Simulation summary

At the r2SCAN+rVV10 level, Fe2Co13 (space group P-1) shows a volume of 10.8 Å3/atom.